First-principles data

r2SCAN meta-GGA gives Ti(PO4)F (C2/c) a F-site V_zz of 9.64 ×10²¹ V/m² and a η_Q(F) of 0.27.
HSE06 hybrid DFT gives CdSc2S4 (Fd-3m) a calculated smallest direct gap of 1.97 eV and a calculated SOC-corrected band gap of 1.94 eV. As measured, it has a band gap of 2.3 eV (spinel) and an optical gap of 2.3 eV (spinel, optical absorption).